DFT results

## Ti4Si2PbGe (Pmmm), 2 + 2 superlattice
PBE results
remark: doubtful: the cells may differ in a second way, such as a distortion that only some of them made, so their differences needn't come from the stated change
mean bond length at the Pb site for 12-fold coordination: 3.108 Å